DFT results

r2SCAN+rVV10 gives the reaction GeCl4(g) → GeCl3* + Cl* (dissociative adsorption; GeCl3 goes to the Si rest atom and Cl to the Si adatom) at an adatom and the nearest rest atom (bare Si and bare Si) on clean Si(111)-2×2 with adatoms (1.54 nm² supercell) a zero-point energy correction to the adsorption energy before reaction of 0.01 eV and a zero-point energy correction to ΔE_rxn (separated reactants → product) of 0.05 eV.